DFT results

wurtzite SrO, stress-free; HSE06 on r²SCAN+rVV10 geometries (remark: not checked against measurements; the wurtzite cell's phonons weren't tested); energy relative to the rock-salt phase 126.9 meV per formula unit
beta-Ga2O3 (C2/m), C on O's site next to interstitial H, charge +3, at a 3-fold site of O, C1 but nearly Cs symmetry, local vibrational mode: the 2nd highest of 5, a bend or wag of H across its bond to C; DFT-r2SCAN; isotope shift of the harmonic wavenumber (D in place of the defect's H) -292.3 cm-1; harmonic H/D wavenumber ratio (D in place of the defect's H) 1.275; isotope shift of the harmonic wavenumber (¹³C in place of ¹²C at the defect's C) -7.6 cm-1
β-Si3N4 (P63/m), Si-site C adjacent to an interstitial H atom, net spin 1 μB at charge 0 and 0 μB at charge -1, in a metastable form at charge 0; HISS + one-dimensional multiphonon theory with HSE06 coupling (remark: it has rearranged away from the named sites; one charge is never the lowest (negative U); other routes probably dominate; near or past the s-wave limit, so it only shows fast capture; such values missed their lab check badly, and real capture can be far faster); direct multiphonon capture cross-section at 300 K (hole capture at charge -1) 2.2e-16 cm²
Cl/Si(100), coverage 5.1 Cl nm⁻², adsorbed on the clean p(2×2) buckled-dimer reconstruction, removal of one surface atom as SiCl(g), 1.18 nm² cell; rev-vdW-DF2//r²SCAN+rVV10 (remark: not checked against measurements; an upper bound); removal energy (at the easiest site found, with any ligands taken from the surface) 5.60 eV
Ca3Ti2O7 member of the Ruddlesden-Popper homologous series, stress-free, space group Cmc21, the ideal Ruddlesden-Popper cell's axes a ≤ b; DFT-PBEsol (remark: not checked against measurements; the cell is polar, so this may be a frozen ferroelectric's response); ionic polarization from formal charges 14.5 μC/cm²
amorphous In-Ga-Zn oxide (In:Ga:Zn = 2:1:3), O atom (bonded to 2 In, 1 Ga and 1 Zn at 1.90 to 2.17 Å), defect-free, quenched sample 2; r²SCAN with semicore states (remark: such values missed their lab check; a learned potential made the glass); quadrupole coupling C_Q of ¹⁷O -1.44 MHz
atomic O adsorbed on α-quartz SiO2(10-10) with 7.6 vicinal silanols per nm², coverage 0.76 per nm²; rev-vdW-DF2//r²SCAN+rVV10 (remark: the same calculation in r2SCAN+rVV10 missed its lab check; at best metastable, as a reacted form is lower in r2SCAN+rVV10; a bond of the surface opens); adsorption energy (negative if bound) -1.52 eV; adsorption energy (against half a free O2 molecule) 1.56 eV
the gas-phase dissociative ionization e⁻ + PbO2 → PbO + O⁺ + 2 e⁻; ωB97M-V//ωB97X-D3(BJ) (remark: not checked against measurements); thermochemical threshold energy at 0 K 15.37 eV
gaseous ClF⁻, doublet, anion of: chlorine monofluoride; ωB97X-D3(BJ); Hirshfeld charge on the Cl atom -0.52 e; Hirshfeld charge on the F atom -0.48 e; Hirshfeld spin population on the Cl atom 0.56; Hirshfeld spin population on the F atom 0.44
WC (P-6m2); PBEsol + non-self-consistent spin-orbit coupling on rescaled r²SCAN geometries (remark: not checked against measurements); bulk ballistic conductance per area at 300 K (along [1-210]) 0.298 ×10¹⁵ S/m²
BHF2(a) → BHF(a) + F(a) on the Ir(211) facet; optB88-vdW//rev-vdW-DF2 (remark: not checked against measurements); reaction energy (each species adsorbed separately) 0.17 eV
Sc5Pt9Si7 (P-6), r2SCAN structure; r²SCAN + Boltzmann transport with a constant relaxation time (remark: this method missed its lab check on Hall coefficients for a constant mean free path; so anisotropic that a polycrystal's value can lie far from the mean); ordinary weak-field Hall coefficient at 295 K (negative if electron-like) (field along a) 24.2 ×10⁻¹⁰ m³/C; ordinary weak-field Hall coefficient at 295 K (negative if electron-like) (field along c) -29.1 ×10⁻¹⁰ m³/C; ordinary weak-field Hall coefficient at 295 K (negative if electron-like) (averaged over directions) 6.45 ×10⁻¹⁰ m³/C